Computed values

DFT-PBEsol predicts that Au4 B1 Mg2 Sc2 [I4/mmm, no. 139] (remark: without LO-TO splitting) has a top zone-centre optical mode of 505 cm^-1.